{"compound": "gas-phase ligand-exchange reaction WH3Cl2 + BH3 → WH4Cl + BH2Cl", "method": "collision-limit rate theory on ωB97M-V//ωB97X-D3(BJ)", "remark": "not checked against measurements; no saddle was found, and the real rate may be far lower; the pair may be trapped as a complex; strong spin-orbit coupling is left out", "log₁₀ of an upper limit to the reaction efficiency per collision at 100 °C in the high-pressure limit": -6.3, "log₁₀ of an upper limit to the reaction efficiency per collision at 200 °C in the high-pressure limit": -4.8, "log₁₀ of an upper limit to the reaction efficiency per collision at 300 °C in the high-pressure limit": -3.8, "log₁₀ of an upper limit to the reaction efficiency per collision at 400 °C in the high-pressure limit": -3.1}
{"compound": "gas-phase ligand-exchange reaction WBr5 + Al(CH3)2Cl → WBr4Cl + Al(CH3)2Br", "method": "collision-limit rate theory on ωB97M-V//ωB97X-D3(BJ)", "remark": "not checked against measurements; no saddle was found, and the real rate may be far lower; strong spin-orbit coupling is left out", "log₁₀ of an upper limit to the reaction efficiency per collision at 100 °C in the high-pressure limit": -0.3, "log₁₀ of an upper limit to the reaction efficiency per collision at 200 °C in the high-pressure limit": -0.3, "log₁₀ of an upper limit to the reaction efficiency per collision at 300 °C in the high-pressure limit": -0.3, "log₁₀ of an upper limit to the reaction efficiency per collision at 400 °C in the high-pressure limit": -0.3}